[PBEsol (partly with r²SCAN force constants) + T-matrix and Boltzmann transport] ZnInGaO4 (space group #160), Si(Ga) defect, ordered model, charge +1, no free-carrier scattering, 1e20 defects/cm³, 300 K, relaxation-time approximation (remark: the same calculation in r2SCAN missed its lab check on dopants that give free carriers; the defect's scattering is probably a little low; the real, disordered material conducts heat much less well): phonon frequency at 50% thermal conductivity accumulation = 1.6 THz, phonon MFP at 50% thermal conductivity accumulation = 200 nm